DFT results

Q: What does r2SCAN+SOC give for the (10-10) face of Y<sub>2</sub>Ir<sub>3</sub>Ga in No. 194 (t<sub>film</sub> = 14.2 Å)?
A: The N(E) within ~0.2 eV of E<sub>F</sub> is 0.722 states/eV per atom.

Q: What does DFT (r2SCAN) give for Co<sub>3</sub>Ni<sub>2</sub>Si<sub>5</sub> in No. 123?
A: The N(E) within ~0.2 eV of E<sub>F</sub> is 0.574 states/eV per atom.

Task: estimate the DFT (r2SCAN) result for the (100) face of TaNb<sub>2</sub>Mo<sub>5</sub> in No. 139 (t<sub>film</sub> = 6.7 Å).
Answer: N(E) within ~0.2 eV of E<sub>F</sub> 1.053 states/eV per atom

Task: estimate the DFT-PBEsol result for the (101) face of RhAl<sub>8</sub> in No. 139 (t<sub>film</sub> = 10.7 Å).
Answer: N(E) within ~0.2 eV of E<sub>F</sub> 0.403 states/eV per atom

Q: What does DFT (r2SCAN) give for the (100) surface of YTi2Ir2 in I4/mmm (8.4 Å film)?
A: The N(E) within ~0.2 eV of E<sub>F</sub> is 1.214 states/eV per atom.

Task: estimate the r2SCAN+SOC result for the (101) face of VWSn in No. 139 (t<sub>film</sub> = 9.4 Å).
Answer: N(E) within ~0.2 eV of E<sub>F</sub> 0.849 states/eV per atom

Q: What does hybrid DFT (HSE06) give for Ti<sub>2</sub>PdCu<sub>2</sub> in No. 129?
A: The N(E) within ~0.2 eV of E<sub>F</sub> is 0.311 states/eV per atom.

Task: estimate the DFT-PBEsol result for SmCoSb<sub>2</sub> in No. 129.
Answer: N(E) within ~0.2 eV of E<sub>F</sub> 2.611 states/eV per atom, near-E<sub>F</sub> spin polarization 80.78 % and max. atomic spin moment m<sub>s</sub> 5.548 μ_B

Q: What does SOGGA give for MgSc<sub>2</sub>Au<sub>4</sub>In in No. 166?
A: The N(E) within ~0.2 eV of E<sub>F</sub> is 0.474 states/eV per atom.

Task: estimate the DFT-PBEsol result for a (100) film of ZrS (about 9 Å thick, with Se for the outermost S).
Answer: N(E) within ~0.2 eV of E<sub>F</sub> 0.727 states/eV per atom

Task: estimate the hybrid DFT (HSE06) result for the (100) face of TiCuSb in No. 139 (t<sub>film</sub> = 11.6 Å).
Answer: N(E) within ~0.2 eV of E<sub>F</sub> 0.405 states/eV per atom

Q: What does optB88-vdW give for a sheet of TaWMoSe6 in Cm (1 layer)?
A: The N(E) within ~0.2 eV of E<sub>F</sub> is 0.441 states/eV per atom.

Q: What does HISS give for Zr<sub>3</sub>Nb<sub>2</sub>N<sub>5</sub> in No. 12?
A: The N(E) within ~0.2 eV of E<sub>F</sub> is 0.240 states/eV per atom.

Task: estimate the DFT (r2SCAN) result for the (001) face of TiAu<sub>2</sub>Zn<sub>2</sub> in No. 63 (t<sub>film</sub> = 6.5 Å).
Answer: N(E) within ~0.2 eV of E<sub>F</sub> 0.574 states/eV per atom

Task: estimate the DFT-PBEsol result for the (110) surface of Cr3CN in Cmcm (5.3 Å film).
Answer: N(E) within ~0.2 eV of E<sub>F</sub> 0.967 states/eV per atom

Q: What does DFT-PBEsol give for a (100) film of Ba6CaMg (about 10 Å thick ({110} on the underlying tetragonal axes))?
A: The N(E) within ~0.2 eV of E<sub>F</sub> is 1.699 states/eV per atom.

Q: What does r2SCAN+SOC give for the (110) face of Ta<sub>3</sub>Ru in No. 225 (t<sub>film</sub> = 9.0 Å)?
A: The N(E) within ~0.2 eV of E<sub>F</sub> is 0.888 states/eV per atom.

Q: What does DFT-PBEsol give for the (110) face of AgSn<sub>4</sub>Se<sub>5</sub> in No. 87 (t<sub>film</sub> = 13.0 Å)?
A: The N(E) within ~0.2 eV of E<sub>F</sub> is 0.379 states/eV per atom.

Q: What does DFT (LDA) give for the (0001) surface of Mg2In3 in R-3m (12.2 Å film)?
A: The N(E) within ~0.2 eV of E<sub>F</sub> is 0.547 states/eV per atom.

Q: What does hybrid DFT (HSE06) give for the (110) face of Fe<sub>4</sub>PtNi in No. 47 (t<sub>film</sub> = 6.2 Å)?
A: The N(E) within ~0.2 eV of E<sub>F</sub> is 0.305 states/eV per atom, the near-E<sub>F</sub> spin polarization is -9.09 % and the max. atomic spin moment m<sub>s</sub> is 3.364 μ_B.

Q: What does DFT (r2SCAN) give for the (100) face of Fe<sub>7</sub>Ir in No. 139 (t<sub>film</sub> = 8.0 Å)?
A: The N(E) within ~0.2 eV of E<sub>F</sub> is 0.725 states/eV per atom and the max. atomic spin moment m<sub>s</sub> is 3.102 μ_B.

Task: estimate the DFT (r2SCAN) result for the (110) face of CaZr<sub>4</sub>Zn<sub>5</sub> in No. 123 (t<sub>film</sub> = 7.1 Å).
Answer: N(E) within ~0.2 eV of E<sub>F</sub> 0.929 states/eV per atom

Q: What does DFT-PBEsol give for a thin film exposing the (001) face of Fe<sub>3</sub>Pt<sub>2</sub> (~9 Å thick ({100} of the parent cubic lattice), outermost Fe replaced by Mn)?
A: The N(E) within ~0.2 eV of E<sub>F</sub> is 0.925 states/eV per atom, the near-E<sub>F</sub> spin polarization is -51.82 % and the max. atomic spin moment m<sub>s</sub> is 3.645 μ_B.

Task: estimate the DFT (r2SCAN) result for Pd<sub>5</sub>Ni in No. 155.
Answer: N(E) within ~0.2 eV of E<sub>F</sub> 1.192 states/eV per atom, near-E<sub>F</sub> spin polarization -67.01 % and max. atomic spin moment m<sub>s</sub> 1.192 μ_B

Q: What does BEEF-vdW give for the (100) face of VMoRu in No. 129 (t<sub>film</sub> = 7.5 Å)?
A: The N(E) within ~0.2 eV of E<sub>F</sub> is 0.994 states/eV per atom.

Q: What does r2SCAN+SOC give for the (10-10) surface of Pd6SnSb2 in P-62m (6.4 Å film)?
A: The N(E) within ~0.2 eV of E<sub>F</sub> is 0.497 states/eV per atom.

Task: estimate the DFT (r2SCAN) result for the (11-20) face of TiTaCN in No. 160 (t<sub>film</sub> = 6.1 Å).
Answer: N(E) within ~0.2 eV of E<sub>F</sub> 0.418 states/eV per atom

Task: estimate the vdW-DF-cx result for PtVMoSe<sub>6</sub> in No. 8.
Answer: N(E) within ~0.2 eV of E<sub>F</sub> 0.316 states/eV per atom

Q: What does DFT-PBEsol give for SrPd2ZnAl in I-4m2?
A: The N(E) within ~0.2 eV of E<sub>F</sub> is 0.429 states/eV per atom, the Hill-averaged shear modulus G<sub>H</sub> is 22.20 GPa, the Young's modulus (Voigt–Reuss–Hill average) is 61.03 GPa, the elastic tensor component C<sub>11</sub> is 107.2 GPa, the elastic tensor component C<sub>12</sub> is 52.38 GPa and the elastic tensor component C<sub>13</sub> is 77.79 GPa.

Q: What does rev-vdW-DF2 give for a thin film exposing the (110) face of Cr<sub>3</sub>Pd<sub>2</sub> (roughly 8 angstroms thick)?
A: The N(E) within ~0.2 eV of E<sub>F</sub> is 0.953 states/eV per atom.

Task: estimate the DFT-PBEsol result for the (10-10) face of CaNi<sub>2</sub> in No. 194 (t<sub>film</sub> = 8.6 Å).
Answer: N(E) within ~0.2 eV of E<sub>F</sub> 1.247 states/eV per atom

Task: estimate the BEEF-vdW result for the (010) face of Mg<sub>2</sub>ScSn<sub>3</sub> in No. 65 (t<sub>film</sub> = 14.3 Å).
Answer: N(E) within ~0.2 eV of E<sub>F</sub> 0.505 states/eV per atom